Computed values

The (110) surface of FeCo5Al4 (space group P4/mmm) (6.0 Å film) was studied in PET-OMat-S (machine-learned potential), where its surface energy σ equals 2.15 J m-2.
Within r²SCAN+rVV10, a Pt dopant on a Cu site (Pt_Cu) in SrCu2O2 (space group I41/amd) (1-in-12 replacement) (remark: doubtful: it includes the strain energy of another functional's geometry) is found to have a ΔE_sub of 1.05 eV.
ordered Ga0.4Al0.6P0.4Sb0.6 (space group Cm) was studied in r2SCAN, where its a-axis lattice constant equals 7.180 Å, its b-axis lattice constant equals 4.158 Å, its unit-cell parameter c equals 17.22 Å, its mass density equals 4.224 g/cm³, its mean nearest-neighbour (NN) spacing equals 2.484 Å and its average distance from Al to its 4 nearest neighbors equals 2.561 Å.
Within r2SCAN, PtSiS (space group Pca21) is found to have a lowest optical phonon frequency at Γ (imaginary shown as negative) of 119.1 cm-1.
Fe5B2Si (space group I4/mcm) was studied in r²SCAN+rVV10, where its average DOS within approximately ±0.4 eV of the Fermi level equals 0.534 states/eV per atom, its spin polarization P close to the Fermi level equals -41.75 % and its maximum local spin moment equals 2.609 μB.
A neutral H interstitial in Hf4TaSe10 (space group C2/m) (30-atom cell, from the pure elements) was studied in r²SCAN+D3(BJ), where its E_f equals 0.62 eV.
A neutral W-on-Mo antisite (site 2 of 8) in WMo9Ge4Si2 (space group P1) (32-atom cell, from the pure elements) was studied in r2SCAN, where its E_f equals 0.49 eV.
Within r²SCAN+D3(BJ), neutral interstitial Pd (Pd_i) in Y3PdZn3Si2 (space group P31m) (27-atom simulation cell) is found to have an average DOS within approximately ±0.4 eV of the Fermi level of 0.389 states/eV per atom.
Within PBEsol, a Ni dopant on a Pd site (Ni_Pd) (next to 1 In, 6 Pd and 7 Ti) in Ti2Pd3In (space group P-3m1) (1-in-18 replacement) is found to have a ΔE_sub of 0.33 eV.
Within HSE06, the (010) surface of CaPtAl (space group Pbcm) (3.8 Å film) (remark: doubtful) is found to have a workfunction of 3.29 eV.
The (110) surface plane of SrSbS2I (space group P21/m) (t_film = 16.8 Å) was studied in PBEsol (remark: doubtful: the cells may differ in a second way, such as a distortion that only some of them made, so their differences needn't come from the stated change), where its surface energy σ equals 0.18 J m-2.
The (11-20) surface plane of Ba3SnN (space group P63/mmc) (t_film = 11.3 Å) was studied in rev-vdW-DF2 (remark: doubtful: it includes the strain energy of another functional's geometry), where its surface energy σ equals 0.55 J m-2.
Neutral P on the Cu site (P_Cu) in Sr2CoCuP2 (space group P-6m2) (24-atom simulation cell) was studied in r2SCAN, where its average DOS within approximately ±0.4 eV of the Fermi level equals 0.458 states/eV per atom, its spin polarization P close to the Fermi level equals -49.89 % and its maximum local spin moment equals 1.482 μB.
A Sb dopant on a Se site (Sb_Se) (site 4 of 4) in 4Ha-NbSe2 (1-in-24 replacement) was studied in GFN1-xTB (tight binding), where its average DOS within approximately ±0.4 eV of the Fermi level equals 1.105 states/eV per atom.
Within optB88-vdW, a sheet of WSTe (space group P63mc) (1 layer) (remark: doubtful) is found to have an IP of 4.33 eV.
Ta2CoAl3 (space group P63/mmc) was studied in EAM (force field) (remark: doubtful: it relaxed to a cell whose proportions differ from the given one's by over 8%), where its bulk modulus equals 126 GPa.
A neutral missing O atom (v_O) in TeOSe (space group P21/m) (pure-element reservoirs, 24-atom supercell) was studied in PBEsol (remark: doubtful: it includes the strain energy of another functional's geometry), where its E_f equals 1.90 eV.
Al substituting for Ge (site 1 of 2) in Ni2Ge (space group P-62m) (1 in 9) was studied in LDA (remark: doubtful: it includes the strain energy of another functional's geometry), where its ΔE_sub equals -0.55 eV.
A Sb dopant on a Te site (Sb_Te) in Sc2Se2Te (space group Immm) (1-in-9 replacement) was studied in PBEsol (remark: doubtful), where its calculated largest gap near EF equals 0.328 eV.
K2CdSnS4 (space group I-4) was studied in LDA, where its direction-averaged hole mass mh (harmonic mean) equals 0.812 m_0.
Within HSE06, a P dopant on a S site (P_S) (next to 3 Sn) in WSn3S4Se4 (space group R3m) (1-in-8 replacement) (remark: doubtful: the average over energy may be far from the value at the Fermi level itself, and can even change the other way) is found to have an average DOS within approximately ±0.4 eV of the Fermi level of 0.356 states/eV per atom.
A Pd dopant on a Ti site (Pd_Ti) in A15 Ti3Ir (space group Pm-3n) (1-in-24 replacement) was studied in r2SCAN, where its a-axis lattice constant equals 4.989 Å, its average nearest-neighbor distance at the 14-coordinate dopant site equals 2.894 Å and its change in average atomic volume equals -0.420 %.
Within LAK, an In dopant on an Al site (In_Al) in CuAlI4 (space group I-4) (1-in-5 replacement) (remark: doubtful: it includes the strain energy of another functional's geometry) is found to have a ΔE_sub of 0.37 eV.
A neutral missing Sn atom (v_Sn) (site 1 of 2) in GeSi3C3Sn (space group P3m1) (48-atom simulation cell) was studied in HSE06, where its average DOS within approximately ±0.4 eV of the Fermi level equals 0.121 states/eV per atom.
Within LDA, a Mo dopant on a Ge site (Mo_Ge) in LT-TiPtGe (25% Mo-doped) (remark: doubtful: the moment doesn't fit the electron count, so bands are partly filled on this k-mesh) is found to have a total magnetic moment per cell of 0.632 μB and a maximum local spin moment of 0.327 μB.
Within HSE06, a W dopant on a Li site (W_Li) in lithium niobite (LiNbO2) (1-in-8 replacement) is found to have a calculated largest gap near EF of 0.440 eV, a calculated highest occupied to lowest unoccupied eigenvalue gap of 0.000 eV, a total magnetic moment per cell of 1 μB and a maximum local spin moment of 1.095 μB.
Within HSE06, the (010) surface plane of Y6In5Ga (space group Cmmm) (t_film = 15.6 Å) is found to have a calculated E_gap of 0.00 eV.
ordered Sn0.5Ge0.5 (space group C2/m) was studied in r2SCAN, where its calculated E_gap equals 0.00 eV.
SnSi2Ge6C (space group Cm) was studied in PBEsol, where its calculated E_gap equals 0.00 eV.
Within PBEsol, the (100) surface plane of Cu3SbTe4 (space group I-42m) (t_film = 6.0 Å) is found to have a calculated E_gap of 0.00 eV.
A neutral Zn-on-Pt antisite (4-fold site) in Ba2Pt3PdZn4 (space group P-4m2) (30-atom cell, from the pure elements) was studied in PBEsol, where its E_f equals 1.10 eV.
Within r²SCAN+rVV10, neutral S on the Se site (S_Se) in ordered PbS0.75Se0.25 (space group Pmmm) (32-atom simulation cell) is found to have an average outward relaxation of the first-neighbor shell around the defect of -0.044 Å and a largest host-atom relaxation distance of 0.045 Å.